First-principles data

According to DD-r2SCANH with spin-orbit coupling, Y2O3 [P63/mmc] has a minimum direct energy gap less the fundamental gap with the dielectric-dependent hybrid DD-r²SCANH of 0.00 eV.